MACE-MPA-0 (machine-learned potential) run on BaSr15 (P4/mmm), neutral Sr vacancy (site 1 of 7), 32-atom cell, Sr-rich finished: formation energy E_f = 0.93 eV
r2SCAN+rVV10 run on Y10In3Te3 (P-62m), Br at the Te position, site fraction 1/6 finished: substitution energy E_sub = 1.02 eV
mBEEF run on Zr3Ti3CoSe2 (P-62m), Cl at the Se position, 8.33% Cl-doped finished: average DOS within approximately ±0.4 eV of the Fermi level = 0.749 states/eV per atom
GGA-PBEsol run on CuBC4N4 (P-43m), Co at the B position, site fraction 1/4 finished: mean distance between the dopant and its 4 nearest neighbours = 1.813 Å, volume change per atom = 2.673 %
LDA (VWN) run on CaRhAl5 (P4/mmm) finished: average DOS within approximately ±0.4 eV of the Fermi level = 0.354 states/eV per atom
r²SCAN run on Li6NCl3 (P-3m1), Se at the Cl position (site 1 of 2), site fraction 1/12 (remark: doubtful: the moment doesn't fit the electron count, so bands are partly filled on this k-mesh) finished: computed max. energy gap near E_F = 3.045 eV, computed energy separation between the highest filled and lowest empty states = 0.000 eV
PBEsol+DMFT run on Pt5NiAs (Pmmm), Ge at the As position, site fraction 1/4 finished: largest lasting magnetic moment of any d shell in the paramagnetic regime = 0.550 Bohr magnetons, largest instantaneous d-shell magnetic moment = 1.065 Bohr magnetons
GGA-PBEsol run on CuPt-ordered InGaSb2 (R3m), neutral Li at an interstitial site, 28-atom supercell finished: average DOS within approximately ±0.4 eV of the Fermi level = 0.179 states/eV per atom